Within PBE+U, LuGd2Ru4Ge4 in #71 is found to have a volume of 18.3 Å³ per atom.
In experiments on unstrained GaAs (F-43m), the band gap is 1.42 eV (298 K, direct). ZB GaAs (ε_biax = -0.8% in the (001) plane) was studied in GW (G₀W₀@PBE), where its theoretical smallest direct gap equals 0.653 eV.
Zr3Cu4Pb2 in #189 was studied in SevenNet-0 (machine-learned potential), where its shear modulus (Hill average) equals 18.14 GPa, its Young's modulus (Hill average) equals 51.09 GPa, its elastic constant C11 equals 104.3 GPa, its elastic constant C12 equals 86.16 GPa, its elastic constant C13 equals 85.00 GPa and its elastic constant C33 equals 111.7 GPa.
Within MACE-MPA-0 (machine-learned potential), TiNb2N3 in #164 is found to have a shear modulus (Hill average) of 112.9 GPa, a Young's modulus (Hill average) of 300.8 GPa, an elastic constant C11 of 470.4 GPa, an elastic constant C12 of 198.9 GPa, an elastic constant C13 of 258.7 GPa and an elastic constant C33 of 337.9 GPa.